Simulation summary

formula  system  method  remark  electric quadrupole coupling constant C_Q of the O-17 nucleus [MHz]  EFG tensor asymmetry
amorphous InGaZnO4  O atom (bonded to 2 In and 1 Ga; 3.60 Å from the defect) at interstitial H (charge -1; as H on metal; nearest metals Zn at 1.7 Å, In at 2.1 Å, Zn at 2.9 Å, Ga at 3.0 Å and In at 3.2 Å)  r2SCAN  such values missed their lab check; a learned potential made the glass; usually not the lowest form at this charge; includes a lasting rearrangement of the glass  4.59  0.88